HSE06 on r²SCAN geometries run on amorphous Ga-Zn oxide (Ga:Zn = 1:2), O atom (bonded to 4 Zn; 3.95 Å from the defect) at interstitial H (charge -1; as a hydroxyl; nearest metals Ga at 2.3 Å, Zn at 2.4 Å, Ga at 2.6 Å, Ga at 2.7 Å and Zn at 2.8 Å) (remark: such values missed their lab check; a learned potential made the glass; it may ionize in a larger cell; metals trap two of the electrons, and in HSE06 such forms are almost never as stable as charge +1) finished: electric quadrupole coupling constant C_Q of the O-17 nucleus = -1.72 MHz